Calculated properties

At the DFT (PBEsol) level, a neutral Ag vacancy (site 3 of 3) in Ag6Zn6Sn [C2/m] (26-atom cell, from the pure elements) shows a formation energy of 0.88 eV.
According to SCAN+rVV10, a neutral Te vacancy (next to 4 Zn) in ordered Cd₀.₁₂₅Hg₀.₃₇₅Zn₀.₅Te [Pmm2] (32-atom simulation cell, with respect to the elemental phases) (remark: doubtful: it includes the strain energy of another functional's geometry) has a formation energy of 3.37 eV.
According to DFT (r2SCAN), a neutral Cu vacancy in Cu4 La4 O4 S1 Se3 [P4mm] (32-atom simulation cell, with respect to the elemental phases) has a formation energy of 0.18 eV.
According to DFT (r2SCAN), a neutral O vacancy (3-fold site) in Bi2 Ca1 O6 Sn1 [R3] (40-atom simulation cell, with respect to the elemental phases) has a formation energy of 4.01 eV.
At the DFT (r2SCAN) level, a neutral C vacancy (site 5 of 7) in C7 Hf3 Nb3 Ta1 [Cm] (42-atom simulation cell, with respect to the elemental phases) shows a formation energy of 0.79 eV.
At the DFT (r2SCAN) level, a neutral Cd vacancy (site 5 of 5) in Cd5HgSeTe5 [P3m1] (36-atom cell, from the pure elements) shows a formation energy of 3.04 eV.
At the optB88-vdW level, a neutral Cu interstitial in Cd3 K2 P4 Sn1 [P1] (30-atom simulation cell, with respect to the elemental phases) (remark: doubtful: it includes the strain energy of another functional's geometry) shows a formation energy of 1.19 eV.
According to DFT (r2SCAN), a neutral Ga-on-Sb antisite in In3Ga2P4Sb [P1] (40-atom cell, from the pure elements) has a formation energy of 1.61 eV.
At the DFT-LDA level, a neutral Mn vacancy in H2MnSeO5 [C2/c] (36-atom cell, from the pure elements) (remark: not the ground state; doubtful: it includes the strain energy of another functional's geometry) shows a formation energy of 3.03 eV.
According to optB88-vdW, a neutral Zn-on-Mg antisite (site 1 of 2) in Mg2Cd3Zn3O8 [Pm] (32-atom cell, from the pure elements) (remark: doubtful: it includes the strain energy of another functional's geometry) has a formation energy of 2.67 eV.
At the DFT (r2SCAN) level, a neutral H interstitial in Ir3 Y1 [C2/m] (36-atom supercell, Y-rich conditions) shows a formation energy of 0.32 eV.
According to DFT-LDA, a neutral Ga antisite on the Te site in Ga2 Mn1 S3 Te1 [P1] (35-atom simulation cell, with respect to the elemental phases) (remark: doubtful: it includes the strain energy of another functional's geometry) has a formation energy of 1.71 eV.
At the PET-OMAD-S (machine-learned potential) level, a neutral Mg vacancy (site 3 of 3) in Mg5 Sr1 Y4 [P4/mmm] (40-atom simulation cell, with respect to the elemental phases) shows a formation energy of 1.29 eV.
At the DFT-LDA level, a neutral vanadium vacancy (site 1 of 3) in C2 In2 Ti1 V3 [P3m1] (32-atom simulation cell, with respect to the elemental phases) (remark: doubtful: it includes the strain energy of another functional's geometry) shows a formation energy of 3.46 eV.
According to rev-vdW-DF2, a neutral Au vacancy in Au1 Mg3 N1 [Pm3̄m] (40-atom simulation cell, with respect to the elemental phases) (remark: doubtful: it includes the strain energy of another functional's geometry) has a formation energy of 1.97 eV.
At the mBEEF level, a neutral H vacancy in K3H2F [I4/mmm] (30-atom cell, from the pure elements) (remark: doubtful: it includes the strain energy of another functional's geometry) shows a formation energy of 1.42 eV.